DFT results

At the r2SCAN + spin-orbit coupling level, Al<sub>2</sub>AsP [I-42d, tetragonal] shows a σ<sub>a</sub>/τ (undoped, 900 K) of 0.00017 ×10¹⁸ per Ω m s and an intrinsic c-axis conductivity normalised by the relaxation time τ at 900 K of 0.00016 ×10¹⁸ per Ω m s.
According to r2SCAN, the lanthanum silver bismuth sulfide La<sub>2</sub>AgBiS<sub>5</sub> [Pnma, orthorhombic] has an average on-site force constant of Ag of 48 N/m, an average on-site force constant of La of 101 N/m, an average on-site force constant of Bi of 108 N/m and an average on-site force constant of S of 89 N/m.
According to r2SCAN + spin-orbit coupling, negative charge carriers (e⁻) in barium yttrium indium selenide Ba<sub>2</sub>YInSe<sub>5</sub> [Cmc2<sub>1</sub>, orthorhombic] has a S (300 K, doping 1e+18 cm⁻³) of -331 uV/K, a S (300 K, doping 1e+19 cm⁻³) of -152 uV/K and a S (300 K, doping 1e+20 cm⁻³) of -53 uV/K.
At the r2SCAN+U level, CoInGaO4 [Imma] (at 600 K) shows a cutoff frequency for 50% of the phonon heat transport of 64 1/cm and a cutoff frequency for 90% of the phonon heat transport of 158 1/cm.